MoCp(CO)2(NO) adsorbed on Mo(111) | RPBE//rev-vdW-DF2 (remark: the same calculation in rev-vdW-DF2 missed its lab check) | ΔE_ads (negative for stable adsorption): -2.65 eV | E_f [Mo(s)/CH4(g)/H2O(g)/NH3(g)/H2(g) references]: 9.84 eV
Al(acac)Cl2 adsorbed on Al/Co-terminated CoAl(110), acac: acetylacetonate | r2SCAN+rVV10//rev-vdW-DF2 (remark: the same calculation in rev-vdW-DF2 missed its lab check; the slab's lower magnetic state isn't used) | ΔE_ads (negative for stable adsorption): -2.50 eV | E_f [Al(s)/CH4(g)/H2O(g)/HCl(g)/H2(g) references]: -0.93 eV
MnCp2 adsorbed on α-cristobalite SiO2(101) with 4.9 single silanols per nm², 0.61 intact molecules per nm² | HSE06-D3//r2SCAN+rVV10 (remark: the same calculation in r2SCAN+rVV10 missed its lab check) | binding energy to the surface (negative if bound): -0.98 eV
atomic Cl adsorbed on Ir(111) | rev-vdW-DF2 (remark: this method missed its lab check) | ΔE_ads (negative for stable adsorption): -3.22 eV | E_form using HCl gas and H2 gas as references: -0.94 eV
Ti(OiPr)4 adsorbed on bare monoclinic ZrO2(-111), 0.56 intact molecules per nm² | rev-vdW-DF2//r2SCAN+rVV10 (remark: not checked against measurements; at best metastable, as a reacted form is lower in r2SCAN+rVV10) | binding energy to the surface (negative if bound): -3.15 eV
CF4/GaN(10-10), clean surface, 1.01 intact molecules per nm² | HSE06-D3//r2SCAN+rVV10 (remark: not checked against measurements) | binding energy to the surface (negative if bound): -0.23 eV
EtI adsorbed on hydroxylated α-Al2O3(0001), with 15.3 bridging OH per nm², 0.73 intact molecules per nm² | HSE06-D3//r2SCAN+rVV10 (remark: not checked against measurements) | binding energy to the surface (negative if bound): -0.63 eV
MoF6 adsorbed on chlorinated monoclinic HfO2(-111), with 2.3 terminal Cl and 6.9 bridging Cl per nm², coverage 0.76 per nm², intact | ωB97M-V//r2SCAN+rVV10 (remark: not checked against measurements) | binding energy to the surface (negative if bound): -0.33 eV